Computed values

[r²SCAN+U+rVV10 and HSE06] V(BF4)2 in C2/m: frequency ω of the strongest infrared-active mode = 974 1/cm, absolute infrared intensity of the most intense band = 1568 km/mol, IR intensity summed over all modes = 4351 km/mol, wavenumber of the highest-lying longitudinal polar phonon = 1330 1/cm
[r²SCAN + spin-orbit coupling] Ag5AsSe4 in P1, holes (remark: The undoped crystal's own electrons and holes change the coefficient by 10 μV/K or more up to 10¹⁸ per cm³ at 900 K, and the second set's often at heavier doping and lower temperature too. Those values hang on the gap, and on giving electrons and holes the same relaxation time. r2SCAN usually makes a gap too narrow. HSE06 gives these bands a gap of 1.52 eV): maximum PF/τ at 300 K = 7.1 ×10¹⁰ W/(m K² s), maximum PF/τ at 600 K = 14 ×10¹⁰ W/(m K² s), maximum PF/τ at 900 K = 18 ×10¹⁰ W/(m K² s)